Simulation summary

Task: estimate the DFT-r2SCAN result for Ba-site K in Al2 Au2 Ba1 Mg1 (No. 164) (1/9 substitution).
Answer: ΔE_sub 1.30 eV